DFT results

MgFeF4 in No. 65 by GGA-PBEsol → volume 11 Å3/atom
Li5BiO in No. 216 by PET-OMAD-S+D3(BJ) (machine-learned potential) → volume 16 Å3/atom
Ga2AlSbAs2 in No. 8, +1% biaxial strain in the (001) plane by r2SCAN meta-GGA → volume 25 Å3/atom
Zr2NbN3 in P-3m1, +2% biaxial strain in the (0001) plane by PET-MAD-S 1.6 (machine-learned potential) → volume 12 Å3/atom
TiVO4 in No. 7 by PET-OMat-S (machine-learned potential) → volume 11 Å3/atom
PdFe in R-3m by MACE-MPA-0 (machine-learned potential) → volume 14 Å3/atom
HfNiSi2 in P4/mmm by LAK → volume 14 Å3/atom
Hg3SSeTe in P3m1 by revPBE+D3 → volume 29 Å3/atom